{"formula": "ZB AlN containing 33.3% magnesium and 16.7% vanadium (cation basis)", "case": "zero stress, one Al₂₄Mg₁₆V₈N₄₈ special quasirandom structure (SQS)", "xc": "r²SCAN+rVV10", "N effective coordination number": 3.5, "mean bond length of nitrogen atoms [Å]": 1.902}
{"formula": "(Ca, Zr)-codoped GaN in the rocksalt structure (4.17% and 4.17% of cation sites, respectively)", "case": "zero stress, one Ga₄₄Ca₂Zr₂N₄₈ special quasirandom structure (SQS)", "xc": "r²SCAN+rVV10", "N effective coordination number": 5.8, "mean bond length of nitrogen atoms [Å]": 2.121}